Within RPA@PBEsol, Mn5Fe (P-6m2) (remark: doubtful: it includes the strain energy of another functional's geometry) is found to have a ΔE<sub>mix</sub> vs. P6/mmm Fe and P6/mmm Mn of -4.324 meV atom⁻¹.